First-principles data

Na₂PbNiO₄ (C2/c) was studied in r²SCAN+U, where its largest atomic moment equals 1.70 μB, its magnetisation equals 0.00 T and its lead of parallel spins over the best other order equals -1 meV per magnetic atom.
CaUF₆ (P31m) was studied in r²SCAN+U (remark: the magnetic order is undecided), where its largest atomic moment equals 1.65 μB, its magnetisation equals 0.23 T and its lead of parallel spins over the best other order equals 0.0 meV per magnetic atom.
Within r2SCAN, GdFeNi (Imma) is found to have a largest atomic moment of 7.40 μB, a magnetisation of 1.18 T, a size of the spin polarisation at Fermi level of 68 % and a lead of parallel spins over the best other order of -103 meV per magnetic atom.
Within r2SCAN, Tc3Ge (P63/mmc) (remark: the magnetic order is undecided) is found to have a largest atomic moment of 0.45 μB, a magnetisation of 0.00 T, a size of the spin polarisation at Fermi level of 0.00 % and a lead of parallel spins over the best other order of -3 meV per magnetic atom.
Within r²SCAN+U, AgFePt₂O₆ (C2/m) (remark: the magnetic order is undecided) is found to have a largest atomic moment of 4.00 μB, a magnetisation of 0.40 T and a lead of parallel spins over the best other order of 0.0 meV per magnetic atom.
Within r²SCAN+rVV10, TiTaO4 (Cmmm) is found to have a largest atomic moment of 0.47 μB, a magnetisation of 0.15 T, a size of the spin polarisation at Fermi level of 73 % and a lead of parallel spins over the best other order of 4.3 meV per magnetic atom.
Within r2SCAN, CoNi₆Cu (P4/mmm) (remark: the magnetic order is undecided) is found to have a largest atomic moment of 1.99 μB, a magnetisation of 0.00 T, a size of the spin polarisation at Fermi level of 0.00 % and a lead of parallel spins over the best other order of -1 meV per magnetic atom.
Within r2SCAN, TiNi₃H (Pm3̄m) is found to have a largest atomic moment of 0.34 μB, a magnetisation of 0.23 T, a size of the spin polarisation at Fermi level of 86 % and a lead of parallel spins over the best other order of 32 meV per magnetic atom.